When SiH2 adsorbed on α-cristobalite SiO2(101) with 4.9 single silanols per nm² (coverage 0.61 per nm², intact) is calculated with r²SCAN+rVV10 (remark: this method missed its lab check; at best metastable, as a reacted form is lower in r2SCAN+rVV10), the adsorption energy E_ads (negative = exothermic) is -1.26 eV.